Simulation summary

AsIO5 (Cc), Mn on As's site by r2SCAN, against HSE06's band edges -> donor level below the CBM 2.65 eV, acceptor transition level relative to the valence band maximum 1.93 eV, trap depth of the deepest defect level, relative to the nearest band edge 1.93 eV
orthorhombic ordered Sc₀.₂₅Al₀.₇₅N (Amm2, #38), Mg_Sc by r2SCAN, against HSE06's band edges -> donor level below the CBM 4.01 eV, acceptor transition level relative to the valence band maximum 1.22 eV, trap depth of the deepest defect level, relative to the nearest band edge 1.22 eV
trigonal YSc₂N₃ (P3̄m1, #164), Hᵢ by a hydrogen-like model (on r2SCAN's band mass) (remark: a hydrogen-like estimate) -> donor level below the CBM 0.00 eV, trap depth of the deepest defect level, relative to the nearest band edge 0.00 eV
MgCdSi2P4 (I-4), interstitial Br by r2SCAN, against HSE06's band edges -> donor level below the CBM 0.54 eV, acceptor transition level relative to the valence band maximum 1.74 eV, trap depth of the deepest defect level, relative to the nearest band edge 0.54 eV
cubic Ca₄Ta₆O₁₉ (I23, #197), Zr_Ta by r2SCAN, against HSE06's band edges -> donor level below the CBM 3.15 eV, trap depth of the deepest defect level, relative to the nearest band edge 1.14 eV, acceptor transition level relative to the valence band maximum 1.14 eV
orthorhombic Al₂Mo₃O₁₂ (Pbcn, #60), vanadium incorporated on the Al sublattice by r2SCAN, against HSE06's band edges -> donor level below the CBM 2.74 eV, acceptor transition level relative to the valence band maximum 3.98 eV, trap depth of the deepest defect level, relative to the nearest band edge 2.54 eV
alpha-BaZn2As2 (Pnma), interstitial H by r2SCAN, against HSE06's band edges -> donor level below the CBM 0.55 eV, trap depth of the deepest defect level, relative to the nearest band edge 0.22 eV, acceptor transition level relative to the valence band maximum 0.22 eV, ΔE_form(H_i, q = +1) at the VBM 1.46 eV
fergusonite LuNbO₄, Mo_Nb by r2SCAN, against HSE06's band edges -> donor level below the CBM 1.90 eV, acceptor transition level relative to the valence band maximum 4.07 eV, trap depth of the deepest defect level, relative to the nearest band edge 1.90 eV, defect PL peak position 2.42 eV, classical capture barrier height in the configuration coordinate diagram 1.60 eV
scheelite HfGeO₄, Fe_Ge by r2SCAN, against HSE06's band edges -> donor level below the CBM 5.01 eV, acceptor transition level relative to the valence band maximum 1.92 eV, defect PL peak position 3.19 eV, classical capture barrier height in the configuration coordinate diagram 2.30 eV
cubic YSc₃O₆ (Ia3̄, #206), Cr_Sc by r2SCAN, against HSE06's band edges -> donor level below the CBM 3.35 eV, acceptor transition level relative to the valence band maximum 4.27 eV, trap depth of the deepest defect level, relative to the nearest band edge 2.06 eV
monoclinic Ag₂CdSiTeSe₃ (Cm, #8), Alᵢ by a hydrogen-like model (on r2SCAN+rVV10's band mass) (remark: a hydrogen-like estimate) -> donor level below the CBM 0.02 eV
brownmillerite Sr₂In₂O₅, Ni_In by r2SCAN, against HSE06's band edges -> donor level below the CBM 1.79 eV, acceptor transition level relative to the valence band maximum 1.49 eV, trap depth of the deepest defect level, relative to the nearest band edge 0.81 eV, defect PL peak position 0.80 eV, classical capture barrier height in the configuration coordinate diagram 0.23 eV
tetragonal BeCN₂ (I4̄m2, #119), Feᵢ by r2SCAN, against HSE06's band edges -> donor level below the CBM 3.08 eV, acceptor transition level relative to the valence band maximum 3.33 eV, trap depth of the deepest defect level, relative to the nearest band edge 1.93 eV
orthorhombic AgTaP₂O₆(P₂O₇) (P2₁2₁2₁, #19), Znᵢ by r2SCAN, against HSE06's band edges -> donor level below the CBM 1.26 eV, trap depth of the deepest defect level, relative to the nearest band edge 1.39 eV
monoclinic Ag₂In₂Se₃S (C2, #5), Bi_Se by r2SCAN+rVV10, against HSE06's band edges -> donor level below the CBM 0.77 eV, acceptor transition level relative to the valence band maximum 1.12 eV, trap depth of the deepest defect level, relative to the nearest band edge 0.40 eV
tetragonal MgBeSn₂As₄ (I4̄, #82), Mgᵢ by r2SCAN+rVV10, against HSE06's band edges -> donor level below the CBM 0.30 eV, trap depth of the deepest defect level, relative to the nearest band edge 0.30 eV
In2AlSb3 (I-4m2), interstitial As by r2SCAN+rVV10, against HSE06's band edges -> donor level below the CBM 0.59 eV, acceptor transition level relative to the valence band maximum 0.41 eV, trap depth of the deepest defect level, relative to the nearest band edge 0.41 eV
cubic ordered Mg₀.₂₅Cd₀.₇₅O (P4̄3m, #215), Clᵢ by r2SCAN, against HSE06's band edges -> donor level below the CBM 0.31 eV, trap depth of the deepest defect level, relative to the nearest band edge 0.31 eV
monoclinic Bi₂Se₃ (C2/m, #12), Alᵢ by a hydrogen-like model (on r2SCAN+rVV10's band mass) (remark: a hydrogen-like estimate) -> donor level below the CBM 0.00 eV, trap depth of the deepest defect level, relative to the nearest band edge 0.02 eV
La4Bi2O9 (P1), interstitial Se by r2SCAN, against HSE06's band edges -> donor level below the CBM 2.27 eV, acceptor transition level relative to the valence band maximum 1.69 eV, trap depth of the deepest defect level, relative to the nearest band edge 1.69 eV
monoclinic K₃DyAs₂S₈ (C2/c, #15), Znᵢ by r2SCAN+rVV10, against HSE06's band edges (remark: 4f levels left out) -> donor level below the CBM 1.46 eV, acceptor transition level relative to the valence band maximum 1.98 eV, trap depth of the deepest defect level, relative to the nearest band edge 1.31 eV
tetragonal SrHfO₃, Cr_Hf by r2SCAN, against HSE06's band edges -> donor level below the CBM 4.26 eV, acceptor transition level relative to the valence band maximum 2.15 eV, trap depth of the deepest defect level, relative to the nearest band edge 2.15 eV
double perovskite Ba₂MgTeO₆, Mn_Mg by r2SCAN, against HSE06's band edges -> donor level below the CBM 2.27 eV, trap depth of the deepest defect level, relative to the nearest band edge 1.67 eV
monoclinic Cd₅ZnO₆ (C2/m, #12), Agᵢ by a hydrogen-like model (on r2SCAN's band mass) (remark: a hydrogen-like estimate) -> donor level below the CBM 0.00 eV, trap depth of the deepest defect level, relative to the nearest band edge 0.00 eV
orthorhombic GaTaO₄ (Pnc2, #30), Rh_Ga by r2SCAN, against HSE06's band edges -> donor level below the CBM 3.21 eV, acceptor transition level relative to the valence band maximum 4.10 eV, trap depth of the deepest defect level, relative to the nearest band edge 1.87 eV
wurtzite GaN, Zr_Ga by a hydrogen-like model (on r2SCAN's band mass) (remark: a hydrogen-like estimate) -> donor level below the CBM 0.03 eV, trap depth of the deepest defect level, relative to the nearest band edge 0.03 eV
2H-AlN, Mn_Al by r2SCAN, against HSE06's band edges -> donor level below the CBM 3.76 eV, acceptor transition level relative to the valence band maximum 2.71 eV, trap depth of the deepest defect level, relative to the nearest band edge 2.71 eV
rhombohedral HgIn₄As₄Se (R3m, #160), Mgᵢ by a hydrogen-like model (on r2SCAN+rVV10's band mass) (remark: a hydrogen-like estimate) -> donor level below the CBM 0.00 eV, trap depth of the deepest defect level, relative to the nearest band edge 0.01 eV
monoclinic Ti₉SnO₂₀ (C2/m, #12), W_Ti by r2SCAN, against HSE06's band edges -> donor level below the CBM 0.60 eV, trap depth of the deepest defect level, relative to the nearest band edge 0.62 eV
orthorhombic Zr₃O₃N₂ (Cmcm, #63), Nᵢ by r2SCAN, against HSE06's band edges -> donor level below the CBM 2.49 eV, acceptor transition level relative to the valence band maximum 1.99 eV, trap depth of the deepest defect level, relative to the nearest band edge 1.99 eV
3R-CuAlO₂, Niᵢ by r2SCAN, against HSE06's band edges -> donor level below the CBM 1.02 eV, acceptor transition level relative to the valence band maximum 2.47 eV, trap depth of the deepest defect level, relative to the nearest band edge 1.02 eV
orthorhombic Er₂ZnS₄ (Pnma, #62), Cu_Zn by r2SCAN, against HSE06's band edges (remark: 4f levels left out) -> donor level below the CBM 3.00 eV, acceptor transition level relative to the valence band maximum 0.93 eV, trap depth of the deepest defect level, relative to the nearest band edge 0.93 eV